DFT results

Task: estimate the DFT-r2SCAN result for double perovskite Y$_{2}$CoMnO$_{6}$.
Answer: volume 10.9 Å³ per atom

Task: estimate the the study of adsorption in HSE06+D4 (starting from r²SCAN's structures) result for the CuPt-ordered GaAlAs$_{2}$ (11$\bar{2}$0) surface (R3m, rhombohedral).
Answer: adsorption energy of CO by HSE06+D4 -0.70 eV

Task: estimate the r²SCAN+rVV10 result for AgHg2GaS4 (I-4) (no spin).
Answer: density 6.29 g/cm³ and cohesive energy 2.90 eV/atom

Task: estimate the DFT-r2SCAN result for Zr5CuPb3 (P63/mcm).
Answer: formation energy -0.39 eV per atom

Task: estimate the r²SCAN+rVV10 result for Ca$_{4}$CoO$_{6}$ (R$\bar{3}$c, rhombohedral).
Answer: bulk modulus 130 GPa

Q: What does DFT-r2SCAN give for FeGaAl (I4mm, tetragonal) (elements: metals)?
A: The energy of the cheapest swap of two unlike atoms is 0.15 eV.

Q: What does r²SCAN+rVV10 give for La4CoBi2 (I4/mmm)?
A: The calculated band gap is 0.00 eV.

Q: What does DFT-r2SCAN give for YHf3N4 (P63/mmc)?
A: The formation energy is -1.91 eV per atom.

Q: What does DFT-r2SCAN give for interstitial N in Y$_{5}$Zr$_{3}$N$_{8}$ (R$\bar{3}$m, rhombohedral)?
A: The binding energy of one added N atom is -2.16 eV, the volume that one added N atom takes up is 11.2 Å³ and the change of the cell's net moment with one N atom added is 0.00 μB.

Task: estimate the DFT-r2SCAN result for Rb$_{2}$Zn$_{3}$S$_{4}$ (Ibam, orthorhombic).
Answer: bulk modulus 33 GPa

Task: estimate the RPBE result for the Hf$_{4}$GaSi (211) surface (P4/mcc, tetragonal) (remark: on (211), next to Hf).
Answer: barrier to splitting adsorbed N2 in RPBE 0.90 eV

Q: What does the study of doping limits (r²SCAN, against HSE06's band edges) give for In6WO12 (R-3)?
A: The n-type doping limit below the conduction-band bottom is 0.02 eV and the p-type doping limit above the valence-band top is 2.09 eV.

Q: What does DFT-HSE06 give for Ge3As2Te6 (R-3m)?
A: The calculated least direct gap is 0.51 eV.

Q: What does HSE06 with spin-orbit coupling where it matters, at 300 K give for Cu$_{2}$CdSiSe$_{4}$ (Pmn2$_{1}$, orthorhombic)?
A: The density-of-states mass of the holes in HSE06 is 0.70 mₑ.

Task: estimate the DFT-r2SCAN result for the (10-10) surface of Ti2CdC (P63/mmc).
Answer: work function 3.88 eV

Q: What does a fit to the RPA's screening (on r²SCAN's bands) give for Sr$_{3}$CaS$_{4}$ (Cmmm, orthorhombic)?
A: The inverse range of the screening is 1.26 Å⁻¹.

Task: estimate the r²SCAN+U result for Ba$_{7}$CaLa$_{16}$Cu$_{4}$Pt$_{4}$O$_{40}$ (P1, triclinic) (remark: the magnetic order is undecided).
Answer: largest atomic moment 0.63 μB, magnetisation 0.04 T and lead of parallel spins over the best other order 0.0 meV per magnetic atom

Q: What does RPBE give for Ca$_{2}$ZnGa$_{3}$ (Cm, monoclinic)?
A: The adsorption energy of N by RPBE is -0.13 eV.

Q: What does G0W0 with spin-orbit coupling give for FeAsS (P21/c)?
A: The calculated band gap is 0.89 eV.
Measurements on it find a band gap of 0.78 eV.

Task: estimate the DFT-r2SCAN result for MgNiSnO$_{4}$ (Imma, orthorhombic).
Answer: formation energy -1.99 eV per atom

Task: estimate the DFT-r2SCAN result for LiBiBr$_{4}$ (C2/m, monoclinic).
Answer: bulk modulus 10 GPa

Task: estimate the r²SCAN+rVV10 result for BaMnSbF (P4/nmm, tetragonal).
Answer: density 5.72 g/cm³, energy above competing phases -44 meV/atom and cohesive energy 4.44 eV/atom

Task: estimate the DFT-r2SCAN result for Hf$_{4}$GeSi$_{7}$ (P$\bar{1}$, triclinic).
Answer: density 8.29 g/cm³, energy above competing phases 28 meV/atom, cohesive energy 5.71 eV/atom and states at Fermi level 0.22 per eV per atom

Task: estimate the r²SCAN+rVV10 result for Ti$_{4}$CoPd (P4/mmm, tetragonal).
Answer: volume 15.0 Å³ per atom